DFT results

According to DFT (PBE), a 2D form of STeW [R3m] (layer count 1) (remark: doubtful) has an electron affinity of 4.44 eV.
At the DFT (LDA) level, the neutral P vacancy (V_{P}) in ordered InP0.5As0.5 [Pmm2] (biaxial ε∥ = +1% in (100) ({110} in cubic indices), 32 atoms/cell) shows a mean outward shift of the defect site's first shell of neighbours of -0.245 Å and a largest shift of a host atom of 0.289 Å.
At the DFT (r2SCAN) level, the (11-20) surface of Ag2Th [P6/mmm] (t_film = 7.2 Å) shows a surface energy of 1.37 J/m².
According to revPBE+D3(BJ), the (100) surface of beta-NaFeO2-type zinc germanium nitride (t_film = 8.2 Å) has an electron affinity of 4.24 eV.